First-principles data

DFT-r2SCAN predicts that Pd$_2$Cu [P6$_3$/mmc, #194] has an average Pd Bader charge of -0.14 e and an average Cu Bader charge of 0.28 e.
r2SCAN+rVV10 gives SrSn$_4$Se$_5$ [Immm, #71] an average Sr Bader charge of 1.48 e, an average Sn Bader charge of 0.92 e and an average Se Bader charge of -1.03 e.
r2SCAN+rVV10 gives C$_6$H$_{16}$Cu$_2$N$_2$O$_{12}$ [P$\bar{1}$, #2] an average N Bader charge of -1.32 e, an average H Bader charge of 0.50 e, an average Cu Bader charge of 1.22 e, an average C Bader charge of 1.20 e and an average O Bader charge of -1.26 e.
DFT-r2SCAN predicts that Ca$_3$MgSn$_{12}$ [P4/mmm, #123] has an average Ca Bader charge of 1.33 e, an average Mg Bader charge of 1.52 e and an average Sn Bader charge of -0.46 e.
DFT-r2SCAN predicts that BABF [P$\bar{6}$2c, #190] has an average Ba Bader charge of 1.72 e, an average Al Bader charge of 2.59 e, an average B Bader charge of 2.42 e, an average O Bader charge of -1.65 e and an average F Bader charge of -0.89 e.
DFT-r2SCAN predicts that La$_3$Mg$_2$TaO$_9$ [P2$_1$/c, #14] has an average La Bader charge of 2.14 e, an average Mg Bader charge of 1.75 e, an average Ta Bader charge of 2.97 e and an average O Bader charge of -1.43 e.
r2SCAN+rVV10 predicts that CeGdSe$_3$ [Pnma, #62] has an average Ce Bader charge of 1.80 e, an average Gd Bader charge of 1.85 e and an average Se Bader charge of -1.22 e.
DFT-r2SCAN predicts that Ni$_2$ZnAl [Fm$\bar{3}$m, #225] has an average Ni Bader charge of -0.99 e, an average Zn Bader charge of 0.17 e and an average Al Bader charge of 1.82 e.
DFT-r2SCAN predicts that Ni3ZnB [Pmma] has an average Ni Bader charge of -0.03 e, an average Zn Bader charge of 0.27 e and an average B Bader charge of -0.17 e.
r2SCAN+U predicts that Ba$_2$NpTiO$_6$ [Fm$\bar{3}$m, #225] has an average Ba Bader charge of 1.58 e, an average Np Bader charge of 2.44 e, an average Ti Bader charge of 2.39 e and an average O Bader charge of -1.33 e.
DFT-r2SCAN predicts that Ag3SeF2 [Immm] has an average Ag Bader charge of 0.64 e, an average Se Bader charge of -0.39 e and an average F Bader charge of -0.77 e.
r2SCAN+rVV10 gives CaYRh [I4mm, #107] an average Ca Bader charge of 1.19 e, an average Y Bader charge of 0.96 e and an average Rh Bader charge of -2.15 e.
DFT-r2SCAN gives ScAu8Ga2 [P-1] an average Sc Bader charge of 1.72 e, an average Au Bader charge of -0.38 e and an average Ga Bader charge of 0.68 e.
DFT-r2SCAN gives Ca$_3$NiPd [P2$_1$/m, #11] an average Ca Bader charge of 1.24 e, an average Ni Bader charge of -1.32 e and an average Pd Bader charge of -2.41 e.
r2SCAN+rVV10 gives Ag$_3$TiTe$_4$ [P$\bar{4}$3m, #215] an average Ag Bader charge of 0.05 e, an average Ti Bader charge of 1.47 e and an average Te Bader charge of -0.40 e.
DFT-r2SCAN predicts that ScZrIr$_6$ [P4/mmm, #123] has an average Sc Bader charge of 1.64 e, an average Zr Bader charge of 1.85 e and an average Ir Bader charge of -0.58 e.